Relaxed structures from a DFT study of interstitial O near the interface of amorphous HfO2 on monolayer MoS2

They can include metastable forms and reference structures, such as a clean host or a free molecule. Learned potentials proposed many of the starting structures, and made any amorphous part.

A periodic cell (H8Hf46Mo16O97S32, charge -1, net moment 1 μB), relaxed in r2SCAN+rVV10:
199
Lattice="12.6898 0 0 0 10.9897 0 0 0 19.6023" pbc="T T T"
S 1.6 1.463 1.529
S 7.894 1.46 1.485
S 11.115 1.461 1.491
S 0.02 4.195 1.514
S 6.308 4.214 1.538
S 9.515 4.191 1.495
S 1.604 6.944 1.537
S 11.104 6.935 1.477
S 7.893 6.952 1.517
S 0.026 9.696 1.483
S 9.514 9.71 1.486
S 4.736 1.473 1.558
S 3.174 4.213 1.587
S 4.729 6.974 1.596
S 3.187 9.71 1.552
S 6.325 9.708 1.56
Mo 9.509 0.544 3.022
Mo 7.923 3.294 3.046
Mo 9.505 6.034 3.035
Mo 11.108 8.782 3.021
Mo 12.685 0.531 3.055
Mo 3.159 0.55 3.116
Mo 6.338 0.554 3.095
Mo 1.577 3.283 3.111
Mo 4.755 3.291 3.129
Mo 11.103 3.288 3.058
Mo 3.164 6.041 3.138
Mo 6.335 6.042 3.103
Mo 12.684 6.031 3.062
Mo 1.585 8.778 3.078
Mo 4.755 8.794 3.131
Mo 7.933 8.79 3.071
S 1.544 1.442 4.631
S 11.072 1.442 4.595
S 7.955 1.469 4.582
S 6.371 4.205 4.65
S 9.514 4.211 4.603
S 12.66 4.212 4.633
S 7.948 6.959 4.627
S 11.075 6.954 4.572
S 9.537 9.704 4.59
S 12.675 9.682 4.592
S 4.76 1.452 4.675
S 3.163 4.2 4.692
S 1.553 6.955 4.656
S 4.769 6.955 4.687
S 3.148 9.698 4.666
S 6.37 9.713 4.661
H 7.734 0.688 7.057
O 6.776 0.96 7.052
H 11.144 7.368 7.11
O 2.32 1.925 7.165
O 12.021 2.544 7.246
H 9.531 3.423 7.236
O 11.922 10.576 7.251
H 6.263 5.5 7.409
O 12.068 7.439 7.381
O 9.159 10.861 7.442
O 6.734 6.344 7.517
O 3.511 6.612 7.501
O 1.48 4.709 7.566
Hf 10.71 1.088 7.665
O 5.207 3.938 7.665
O 9.226 2.823 7.937
O 4.25 9.765 7.903
O 1.833 9.658 7.98
Hf 3.478 4.738 8.191
Hf 0.932 2.803 8.312
Hf 2.911 0.438 8.359
O 10.976 4.955 8.373
Hf 12.578 9.209 8.436
O 4.797 1.232 8.478
Hf 6.391 2.574 8.541
O 7.411 9.051 8.478
Hf 5.983 10.525 8.52
Hf 0.045 5.776 8.585
Hf 3.223 8.127 8.68
O 1.249 7.427 9.091
O 0.913 1.071 9.308
Hf 7.1 7.154 9.252
Hf 9.04 10.077 9.346
O 7.478 0.813 9.382
O 8.98 6.332 9.437
O 10.6 8.769 9.377
O 2.893 3.154 9.477
O 7.417 4.204 9.476
O 10.551 0.603 9.567
Hf 9.518 4.325 9.6
O 5.126 7.743 9.576
O 0.605 4.208 9.97
O 3.479 5.55 10.066
O 2.985 0.106 10.337
O 12.089 6.491 10.436
O 0.359 9.62 10.391
O 5.821 2.529 10.522
O 11.062 3.134 10.593
O 5.684 10.513 10.571
O 2.988 8.208 10.834
O 8.338 8.485 10.806
Hf 10.098 7.296 10.904
O 8.49 2.656 11.146
O 6.496 6.137 11.053
Hf 1.053 0.436 11.219
Hf 0.816 7.834 11.195
Hf 2.695 3.976 11.313
Hf 4.57 6.739 11.335
O 8.778 10.893 11.319
Hf 6.92 1.014 11.386
Hf 10.196 1.528 11.375
O 10.164 5.287 11.4
Hf 6.77 4.101 11.49
Hf 12.081 4.638 11.645
Hf 3.997 10.064 11.725
O 1.393 5.496 11.958
O 1.648 2.271 12.058
O 4.728 4.444 12.146
O 11.537 8.198 12.119
O 11.956 0.713 12.273
O 5.228 8.495 12.405
O 2.039 10.213 12.511
Hf 8.182 9.281 12.711
O 4.532 0.522 12.927
O 6.698 2.439 13.048
O 8.084 4.667 13.036
O 9.179 7.366 12.97
O 1.381 7.869 13.072
O 7.056 10.849 13.168
O 3.654 6.567 13.258
O 9.729 1.641 13.365
O 12.2 3.553 13.376
O 9.872 9.791 13.531
O 2.671 3.998 13.598
O 12.102 6.12 13.668
Hf 1.69 6.048 14.005
Hf 10.97 7.913 14.031
Hf 1.223 2.572 14.121
Hf 11.097 0.301 14.176
Hf 8.434 2.995 14.241
O 5.926 5.963 14.204
Hf 4.991 7.802 14.304
Hf 5.792 0.871 14.4
Hf 4.523 4.48 14.372
Hf 7.971 6.262 14.373
O 7.136 8.314 14.396
Hf 1.538 9.436 14.38
O 12.177 9.533 14.584
O 1.62 0.523 14.667
O 3.49 9.097 14.843
O 4.671 2.498 15.067
O 9.912 6.17 15.133
Hf 11.467 4.755 15.18
O 0.835 4.52 15.312
O 12.36 1.734 15.362
O 1.332 7.501 15.409
O 7.432 1.76 15.506
O 10.083 3.256 15.476
O 7.74 4.507 15.505
O 3.28 5.658 15.524
O 5.646 10.276 15.648
O 10.092 0.515 15.855
O 9.802 8.72 15.916
O 2.184 2.576 16.095
O 5.175 7.779 16.348
O 11.91 6.536 16.417
O 7.767 6.91 16.48
O 5.218 4.46 16.602
Hf 7.03 8.882 16.564
Hf 1.208 0.701 16.716
O 1.574 9.656 16.663
Hf 3.83 9.485 16.848
Hf 11.142 2.071 17.044
Hf 4.163 2.462 17.05
Hf 10.086 7.105 17.101
O 11.752 4.069 17.171
O 7.992 10.513 17.224
O 3.28 0.514 17.278
Hf 1.148 3.965 17.282
Hf 7.12 5.047 17.309
Hf 0.75 7.707 17.252
O 11.999 0.107 17.432
Hf 3.722 5.942 17.443
Hf 10.179 10.17 17.399
Hf 7.678 1.546 17.467
O 3.004 7.881 17.811
O 5.732 1.571 17.88
O 1.538 5.899 17.878
O 11.529 8.452 17.946
O 0.481 2.199 18.02
O 7.761 3.423 18.146
O 3.169 3.962 18.066
O 5.589 9.397 18.146
O 9.673 1.272 18.224
O 9.102 5.645 18.228
O 8.872 8.477 18.287
O 5.596 6.089 18.512
H 5.804 10.261 18.528
H 9.486 4.834 18.581
H 5.747 6.968 18.884
H 8.716 8.229 19.203

A periodic cell (H8Hf46Mo16O97S32, charge -1, net moment 1 μB), relaxed in r2SCAN+rVV10:
199
Lattice="12.6898 0 0 0 10.9897 0 0 0 19.6023" pbc="T T T"
S 7.509 1.553 1.538
S 1.183 7.027 1.516
S 7.533 7.043 1.528
S 10.697 7.016 1.52
S 4.347 7.053 1.538
S 2.782 9.807 1.525
S 12.295 9.802 1.511
S 1.173 1.545 1.56
S 10.673 1.542 1.625
S 4.351 1.553 1.557
S 2.757 4.276 1.562
S 5.945 4.271 1.557
S 9.122 4.258 1.591
S 12.274 4.262 1.566
S 5.945 9.821 1.569
S 9.114 9.849 1.561
Mo 2.759 0.633 3.111
Mo 12.302 0.605 3.12
Mo 5.949 0.66 3.136
Mo 7.515 3.35 3.139
Mo 1.177 3.369 3.131
Mo 4.351 3.378 3.113
Mo 2.772 6.123 3.09
Mo 5.941 6.135 3.084
Mo 9.108 6.125 3.098
Mo 12.291 6.118 3.089
Mo 1.193 8.865 3.062
Mo 4.353 8.88 3.096
Mo 7.529 8.874 3.088
Mo 10.723 8.857 3.06
Mo 9.033 0.664 3.166
Mo 10.704 3.378 3.165
S 1.197 7.042 4.636
S 4.361 7.048 4.64
S 10.696 7.042 4.63
S 7.522 7.053 4.642
S 9.123 9.741 4.633
S 12.305 9.738 4.614
S 2.762 9.778 4.649
S 1.173 1.526 4.672
S 10.694 1.518 4.716
S 4.334 1.552 4.68
S 7.444 1.586 4.745
S 2.782 4.304 4.672
S 5.928 4.325 4.661
S 9.104 4.314 4.699
S 12.298 4.319 4.688
S 5.946 9.776 4.673
O 7.269 1.675 6.291
H 11.346 7.359 6.939
H 8.429 0.132 7.016
O 2.527 1.935 7.214
H 9.26 3.314 7.188
O 12.175 2.565 7.331
O 11.992 10.599 7.302
O 9.28 10.782 7.324
H 6.342 5.363 7.397
O 12.207 7.431 7.374
O 6.717 6.248 7.539
Hf 10.861 1.164 7.582
O 1.646 4.702 7.612
O 3.681 6.581 7.577
O 5.343 3.815 7.725
O 4.337 9.697 7.811
O 9.224 2.762 7.988
O 1.944 9.674 7.988
Hf 3.643 4.701 8.23
Hf 3.122 0.412 8.307
O 5.16 0.996 8.276
Hf 1.134 2.788 8.351
O 11.089 4.93 8.37
O 7.601 8.935 8.442
Hf 0.007 9.199 8.429
Hf 6.614 2.482 8.475
Hf 0.16 5.752 8.57
Hf 3.302 8.132 8.659
Hf 5.998 10.132 8.843
O 1.352 7.422 9.09
O 7.545 0.589 9.182
Hf 7.247 7.013 9.223
O 1.083 1.044 9.304
O 9.137 6.345 9.416
O 10.742 8.765 9.393
Hf 9.16 10.011 9.362
O 10.587 0.617 9.475
O 3.06 3.148 9.543
O 7.529 4.271 9.463
Hf 9.648 4.313 9.595
O 5.334 8.021 9.582
O 0.721 4.2 9.962
O 3.682 5.553 10.1
O 3.197 0.086 10.314
O 6.018 2.458 10.425
O 12.213 6.478 10.434
O 0.487 9.617 10.38
O 11.2 3.126 10.573
O 3.109 8.211 10.809
O 8.474 8.48 10.816
O 5.831 10.515 10.772
Hf 10.239 7.28 10.923
O 8.631 2.601 11.006
O 6.552 6.14 11.019
Hf 1.201 0.441 11.196
Hf 0.923 7.835 11.196
Hf 10.367 1.507 11.313
Hf 4.67 6.851 11.322
O 8.918 10.873 11.275
Hf 7.149 1.019 11.363
Hf 2.886 3.977 11.371
O 10.29 5.269 11.391
Hf 6.864 4.079 11.459
Hf 12.226 4.625 11.635
Hf 4.073 10.09 11.835
O 1.527 5.472 11.96
O 1.813 2.254 12.066
O 11.669 8.191 12.12
O 12.096 0.703 12.218
O 4.883 4.293 12.179
O 5.318 8.523 12.456
O 2.12 10.192 12.502
Hf 8.29 9.255 12.727
O 6.867 2.389 12.98
O 8.19 4.636 12.991
O 9.307 7.344 12.965
O 4.548 0.521 13.058
O 1.534 7.853 13.061
O 7.177 10.845 13.144
O 3.796 6.526 13.179
O 9.846 1.637 13.293
O 12.35 3.542 13.361
O 9.984 9.783 13.505
O 2.804 3.996 13.629
O 12.233 6.116 13.667
Hf 1.819 6.038 14.004
Hf 11.086 7.9 14.047
Hf 11.215 0.306 14.14
Hf 1.362 2.553 14.121
Hf 8.566 2.981 14.234
O 6.058 5.933 14.176
Hf 5.095 7.744 14.33
Hf 5.931 0.84 14.408
Hf 4.665 4.453 14.394
Hf 8.098 6.238 14.363
O 7.249 8.281 14.384
Hf 1.642 9.415 14.394
O 12.288 9.538 14.55
O 1.746 0.5 14.659
O 3.597 9.052 14.837
O 4.832 2.484 15.076
O 10.04 6.146 15.123
Hf 11.601 4.743 15.176
O 12.484 1.721 15.331
O 0.973 4.518 15.314
O 10.218 3.236 15.434
O 1.404 7.491 15.4
O 7.567 1.752 15.493
O 7.861 4.492 15.481
O 3.449 5.74 15.486
O 5.762 10.241 15.628
O 10.219 0.497 15.809
O 9.964 8.682 15.881
O 2.312 2.56 16.081
O 12.028 6.496 16.439
O 5.295 7.753 16.358
O 7.902 6.894 16.465
O 5.338 4.469 16.568
Hf 7.138 8.856 16.58
O 1.686 9.64 16.649
Hf 1.331 0.685 16.705
Hf 3.948 9.473 16.843
Hf 11.267 2.049 17.023
Hf 4.287 2.438 17.05
O 11.876 4.039 17.149
Hf 10.212 7.083 17.11
O 8.123 10.492 17.153
O 3.398 0.495 17.261
Hf 1.276 3.948 17.279
Hf 7.246 5.034 17.304
Hf 0.868 7.689 17.264
O 12.12 0.09 17.395
Hf 3.852 5.947 17.444
Hf 10.306 10.152 17.364
Hf 7.796 1.521 17.465
O 3.111 7.875 17.791
O 5.85 1.536 17.857
O 1.674 5.88 17.859
O 11.654 8.439 17.928
O 0.6 2.177 17.994
O 3.302 3.953 18.034
O 7.879 3.4 18.107
O 5.707 9.395 18.125
O 9.792 1.238 18.179
O 9.208 5.625 18.216
O 9.01 8.483 18.268
O 5.713 6.034 18.508
H 5.905 10.241 18.552
H 9.574 4.853 18.662
H 5.88 6.782 19.094
H 8.885 8.326 19.21

A periodic cell (H8Hf46Mo16O97S32, charge -2), relaxed in r2SCAN+rVV10:
199
Lattice="12.6898 0 0 0 10.9897 0 0 0 19.6023" pbc="T T T"
S 1.488 1.535 1.537
S 11.001 1.542 1.496
S 12.576 4.25 1.531
S 1.482 7.007 1.525
S 7.781 7 1.519
S 10.974 6.964 1.478
S 3.082 9.793 1.549
S 9.394 9.765 1.458
S 12.605 9.767 1.466
S 4.66 1.534 1.625
S 7.75 1.538 1.55
S 6.222 4.239 1.609
S 9.362 4.213 1.576
S 3.064 4.271 1.592
S 4.621 7.057 1.592
S 6.212 9.836 1.609
Mo 9.383 0.612 2.967
Mo 11 8.831 2.991
Mo 3.03 0.615 3.13
Mo 12.566 0.595 3.052
Mo 10.988 3.338 3.1
Mo 1.457 3.355 3.119
Mo 3.047 6.111 3.127
Mo 6.217 6.119 3.114
Mo 9.377 6.089 3.068
Mo 12.569 6.094 3.066
Mo 1.475 8.848 3.061
Mo 7.818 8.844 3.062
Mo 4.635 8.878 3.143
Mo 6.265 0.663 3.223
Mo 7.791 3.292 3.189
Mo 4.626 3.365 3.165
S 9.419 9.774 4.528
S 1.401 1.507 4.645
S 10.91 1.472 4.613
S 1.444 7.03 4.644
S 7.826 7.032 4.635
S 10.961 7.03 4.576
S 12.558 9.736 4.567
S 4.593 1.528 4.719
S 3.033 4.286 4.706
S 6.218 4.314 4.69
S 9.412 4.274 4.674
S 12.551 4.285 4.652
S 4.64 7.035 4.683
S 6.269 9.75 4.702
S 3.02 9.767 4.673
S 7.692 1.621 5.009
O 6.965 2.118 6.391
H 9.031 10.098 6.635
H 11.373 7.381 6.831
O 2.45 1.959 7.246
H 9.206 3.321 7.184
O 12.091 2.52 7.321
O 11.914 10.594 7.274
H 6.231 5.396 7.361
O 12.175 7.454 7.367
O 9.172 10.727 7.354
Hf 10.742 1.151 7.533
O 6.646 6.266 7.496
O 1.526 4.702 7.6
O 3.572 6.603 7.571
O 5.216 3.889 7.778
O 4.259 9.706 7.824
O 9.213 2.772 7.987
O 1.868 9.687 8
Hf 3.515 4.726 8.237
Hf 3.042 0.426 8.322
O 5.064 1.002 8.285
Hf 6.504 2.499 8.384
Hf 1.026 2.792 8.359
O 11.02 4.944 8.365
O 7.526 8.911 8.449
Hf 12.616 9.224 8.428
Hf 0.078 5.773 8.574
Hf 3.221 8.143 8.669
Hf 5.936 10.143 8.825
O 1.272 7.438 9.116
O 7.456 0.592 9.205
Hf 7.159 6.983 9.205
O 0.987 1.048 9.314
O 10.467 0.639 9.438
O 7.46 4.288 9.439
O 9.063 6.356 9.41
O 10.664 8.771 9.403
Hf 9.066 10.008 9.374
O 2.958 3.162 9.561
Hf 9.569 4.314 9.582
O 5.252 8 9.577
O 0.635 4.216 9.967
O 3.564 5.58 10.111
O 3.103 0.106 10.329
O 5.934 2.47 10.431
O 12.128 6.488 10.446
O 0.4 9.633 10.388
O 11.123 3.129 10.572
O 3.033 8.23 10.822
O 8.391 8.485 10.828
O 5.732 10.505 10.757
Hf 10.152 7.285 10.925
O 8.551 2.617 11.009
O 6.466 6.131 11.011
Hf 1.115 0.452 11.205
Hf 0.833 7.853 11.203
Hf 7.048 1.026 11.333
Hf 10.274 1.511 11.3
Hf 4.591 6.851 11.325
O 8.839 10.882 11.284
Hf 2.797 3.989 11.376
Hf 6.779 4.069 11.434
O 10.203 5.272 11.389
Hf 12.136 4.631 11.636
Hf 3.983 10.088 11.831
O 1.432 5.476 11.976
O 1.718 2.265 12.078
O 11.581 8.201 12.127
O 12.001 0.706 12.214
O 4.792 4.31 12.178
O 5.237 8.524 12.459
O 2.029 10.194 12.509
Hf 8.202 9.263 12.73
O 6.78 2.389 12.98
O 8.1 4.64 12.988
O 9.222 7.348 12.97
O 4.45 0.514 13.065
O 1.446 7.859 13.07
O 7.075 10.845 13.129
O 3.706 6.535 13.184
O 9.763 1.646 13.288
O 12.258 3.551 13.369
O 9.894 9.791 13.513
O 2.715 4.002 13.638
O 12.142 6.125 13.68
Hf 1.729 6.045 14.01
Hf 11.123 0.315 14.139
Hf 1.27 2.562 14.128
Hf 10.995 7.907 14.052
Hf 8.472 2.982 14.222
O 5.968 5.944 14.175
Hf 5.008 7.753 14.334
Hf 5.844 0.84 14.402
Hf 4.578 4.459 14.388
Hf 8.008 6.237 14.358
O 7.162 8.286 14.39
Hf 1.552 9.421 14.4
O 12.199 9.546 14.553
O 1.654 0.505 14.665
O 3.505 9.053 14.85
O 4.738 2.486 15.066
O 9.949 6.146 15.128
Hf 11.508 4.744 15.18
O 12.392 1.725 15.336
O 0.882 4.523 15.322
O 10.125 3.238 15.434
O 1.308 7.497 15.409
O 7.478 1.751 15.489
O 7.766 4.488 15.473
O 3.361 5.747 15.486
O 5.673 10.242 15.634
O 10.129 0.499 15.811
O 9.87 8.682 15.88
O 2.216 2.563 16.086
O 5.208 7.754 16.364
O 11.935 6.498 16.452
O 7.809 6.883 16.457
O 5.247 4.468 16.557
Hf 7.053 8.847 16.593
Hf 1.236 0.688 16.711
O 1.594 9.644 16.66
Hf 3.863 9.479 16.853
Hf 11.171 2.05 17.028
Hf 4.196 2.446 17.04
Hf 10.113 7.083 17.11
O 8.031 10.496 17.145
O 11.782 4.039 17.153
O 3.308 0.5 17.261
Hf 1.18 3.95 17.288
Hf 7.159 5.028 17.301
Hf 0.772 7.694 17.27
O 12.025 0.091 17.395
Hf 3.761 5.949 17.442
Hf 10.207 10.155 17.37
Hf 7.703 1.521 17.462
O 5.758 1.555 17.849
O 3.022 7.877 17.794
O 1.58 5.886 17.858
O 11.545 8.446 17.93
O 0.505 2.177 17.998
O 3.207 3.959 18.026
O 7.811 3.398 18.092
O 5.617 9.382 18.139
O 9.698 1.231 18.18
O 9.11 5.632 18.221
O 8.875 8.474 18.239
O 5.623 6.001 18.506
H 5.821 10.196 18.62
H 9.469 4.881 18.71
H 5.768 6.693 19.164
H 8.736 8.319 19.181

A periodic cell (H8Hf46Mo16O97S32), relaxed in r2SCAN+rVV10:
199
Lattice="12.6898 0 0 0 10.9897 0 0 0 19.6023" pbc="T T T"
S 4.356 1.591 1.543
S 5.955 4.316 1.548
S 1.204 7.065 1.52
S 4.362 7.084 1.54
S 7.549 7.07 1.531
S 10.721 7.055 1.524
S 2.797 9.84 1.526
S 12.308 9.839 1.511
S 9.13 9.859 1.544
S 1.192 1.581 1.56
S 7.546 1.586 1.595
S 10.718 1.595 1.602
S 2.777 4.314 1.566
S 9.156 4.306 1.576
S 12.301 4.304 1.568
S 5.957 9.834 1.553
Mo 2.78 0.671 3.109
Mo 5.923 0.66 3.116
Mo 12.308 0.652 3.118
Mo 1.198 3.404 3.134
Mo 4.374 3.411 3.113
Mo 7.543 3.445 3.127
Mo 2.79 6.16 3.096
Mo 5.954 6.162 3.085
Mo 9.133 6.153 3.095
Mo 12.314 6.157 3.093
Mo 1.208 8.902 3.065
Mo 4.375 8.912 3.095
Mo 7.544 8.907 3.086
Mo 10.723 8.9 3.061
Mo 9.138 0.654 3.15
Mo 10.725 3.418 3.163
S 7.491 1.6 4.627
S 1.215 7.082 4.643
S 4.379 7.083 4.644
S 7.542 7.082 4.642
S 10.715 7.079 4.628
S 2.778 9.815 4.65
S 9.137 9.771 4.637
S 12.316 9.777 4.612
S 1.192 1.559 4.669
S 4.356 1.582 4.679
S 10.721 1.559 4.714
S 2.803 4.336 4.675
S 5.95 4.358 4.664
S 9.127 4.355 4.699
S 12.32 4.355 4.692
S 5.96 9.81 4.669
O 7.415 1.608 6.139
H 8.51 0.118 6.988
H 11.315 7.311 6.996
O 2.521 1.88 7.187
O 12.245 2.555 7.289
O 12.048 10.546 7.296
H 6.356 5.383 7.389
O 12.2 7.385 7.379
O 9.349 10.8 7.354
O 3.664 6.627 7.515
Hf 10.967 1.148 7.628
O 1.639 4.701 7.596
O 6.701 6.274 7.562
O 5.28 3.852 7.653
O 4.341 9.673 7.815
O 1.943 9.61 7.985
O 9.392 2.576 8.206
Hf 3.618 4.771 8.199
Hf 3.07 0.346 8.29
O 5.093 0.989 8.267
Hf 1.185 2.777 8.344
O 11.1 4.888 8.376
O 7.606 8.986 8.427
Hf 0.005 9.147 8.451
H 8.833 1.897 8.641
Hf 6.409 2.515 8.564
Hf 0.154 5.727 8.579
Hf 3.313 8.109 8.694
Hf 5.994 10.154 8.831
O 7.535 0.699 9.137
O 1.355 7.387 9.108
Hf 7.247 7.067 9.228
O 1.09 1.029 9.296
O 9.108 6.309 9.409
O 10.73 8.71 9.377
Hf 9.199 9.99 9.369
O 10.682 0.52 9.524
O 3.086 3.177 9.504
O 7.506 4.183 9.452
Hf 9.642 4.271 9.568
O 5.336 8.036 9.597
O 0.764 4.179 9.993
O 3.649 5.612 10.057
O 3.195 0.048 10.293
O 12.191 6.448 10.432
O 0.494 9.589 10.391
O 5.918 2.472 10.491
O 11.207 3.098 10.582
O 8.472 8.47 10.799
O 5.854 10.529 10.757
Hf 10.217 7.235 10.925
O 3.111 8.186 10.853
O 6.574 6.143 10.995
O 8.612 2.584 11.052
Hf 1.197 0.419 11.202
Hf 0.917 7.792 11.211
O 8.888 10.873 11.249
Hf 10.371 1.484 11.325
Hf 2.825 3.993 11.328
Hf 7.137 1.043 11.397
O 10.268 5.229 11.386
Hf 4.673 6.8 11.364
Hf 6.859 4.103 11.468
Hf 12.207 4.608 11.64
Hf 4.082 10.062 11.814
O 1.808 2.255 12.045
O 1.514 5.513 11.954
O 4.86 4.423 12.133
O 11.649 8.169 12.106
O 12.101 0.693 12.233
O 5.352 8.511 12.44
O 2.142 10.206 12.511
Hf 8.28 9.256 12.718
O 4.573 0.501 13.032
O 6.827 2.419 12.993
O 8.174 4.648 12.995
O 9.291 7.34 12.957
O 1.504 7.867 13.078
O 3.785 6.566 13.232
O 7.2 10.872 13.158
O 9.845 1.629 13.3
O 12.348 3.537 13.362
O 9.979 9.784 13.49
O 2.801 4.002 13.596
O 12.223 6.113 13.667
Hf 1.81 6.046 14.013
Hf 11.08 7.903 14.035
Hf 1.364 2.556 14.117
Hf 11.212 0.303 14.155
Hf 8.564 2.988 14.229
O 6.048 5.957 14.185
Hf 5.113 7.788 14.337
Hf 5.916 0.847 14.412
Hf 4.65 4.475 14.394
Hf 8.091 6.247 14.372
O 7.262 8.298 14.392
Hf 1.641 9.424 14.4
O 12.281 9.534 14.552
O 1.744 0.508 14.662
O 3.595 9.066 14.843
O 4.82 2.496 15.069
O 10.036 6.157 15.122
Hf 11.595 4.746 15.179
O 12.482 1.724 15.335
O 0.966 4.514 15.307
O 10.21 3.242 15.435
O 1.416 7.493 15.412
O 7.565 1.757 15.482
O 7.859 4.495 15.485
O 3.414 5.692 15.511
O 5.765 10.23 15.617
O 10.211 0.504 15.82
O 9.954 8.695 15.887
O 2.314 2.567 16.079
O 12.027 6.501 16.439
O 5.29 7.755 16.369
O 7.894 6.9 16.471
O 5.337 4.472 16.577
Hf 7.142 8.866 16.585
Hf 1.331 0.692 16.709
O 1.683 9.646 16.656
Hf 3.94 9.473 16.85
Hf 11.269 2.054 17.027
Hf 4.287 2.445 17.049
Hf 10.209 7.09 17.105
O 11.875 4.043 17.152
O 8.12 10.501 17.174
O 3.399 0.501 17.264
Hf 1.277 3.954 17.276
Hf 7.24 5.039 17.306
Hf 0.865 7.691 17.27
O 12.118 0.096 17.403
Hf 7.805 1.535 17.448
Hf 10.304 10.156 17.372
Hf 3.846 5.944 17.452
O 3.109 7.877 17.805
O 5.857 1.535 17.85
O 1.668 5.882 17.875
O 11.649 8.441 17.937
O 0.602 2.185 17.999
O 3.301 3.95 18.049
O 7.868 3.408 18.125
O 5.703 9.424 18.126
O 9.79 1.252 18.191
O 9.212 5.631 18.218
O 9.001 8.483 18.274
O 5.711 6.048 18.52
H 5.898 10.299 18.497
H 9.588 4.838 18.619
H 5.88 6.849 19.032
H 8.87 8.275 19.205
